Calculated properties

compound & space group & system & functional & remark & result \\
\hline
Ba$_3$SnO$_5$ & P$\bar{4}$3m & in the unit cell of Ba$_3$GeO$_5$ & HSE06 & - & computed energy band gap 2.70 eV \\
Nb$_2$CrSi$_6$ & C222 & - & PBEsol & - & mean atomic volume 13.5 Å^3/atom \\
Pd$_2$CoNiGe$_2$ & P$\bar{4}$m2 & - & PBEsol & - & enthalpy of formation -0.44 eV/atom \\
CaHfN2 & Pmmn & - & PET-OMat-S (machine-learned potential) & - & enthalpy of formation -1.49 eV/atom \\
SrPtNi4 & P-6m2 & - & PBEsol & - & average DOS within approximately ±0.2 eV of the Fermi level 1.300 states/eV per atom; spin polarisation near the Fermi level -30.86 %; maximum local spin moment 0.369 μ_B \\
VSb$_3$Se$_8$ & R$\bar{3}$m & - & r2SCAN+D3(BJ) & - & enthalpy of formation -0.39 eV/atom \\
W$_2$Mo$_2$SeTe$_7$ & Cm & (100) plane strained biaxially by +2%, remaining dimensions unchanged & r2SCAN+rVV10 & - & average nearest-neighbor distance 2.694 Å; minimum first-shell coordination distance d$_{min}$ of W 2.576 Å; distance from W to its farthest first-shell neighbor 2.751 Å \\
NiAg & Pmma & ferromagnetic configuration & RPA@PBEsol & doubtful: it includes the strain energy of another functional's geometry & enthalpy of formation 0.29 eV/atom \\
Cu2ZnSnO4 & P-1 & C2/m order & r²SCAN & - & computed energy band gap 0.73 eV \\
Co$_3$FePdNi$_3$ & P4mm & - & HSE06 & - & average DOS within approximately ±0.2 eV of the Fermi level 0.405 states/eV per atom; spin polarisation near the Fermi level -48.29 %; maximum local spin moment 3.355 μ_B \\
Pt$_3$Ni$_2$Al & Cmmm & - & HISS & doubtful & mean atomic volume 13.7 Å^3/atom \\
Cs$_2$SiH$_6$ & Fm$\bar{3}$m & -1% uniaxial strain parallel to [001] & PET-OMAD-S (machine-learned potential) & - & mean atomic volume 16.2 Å^3/atom \\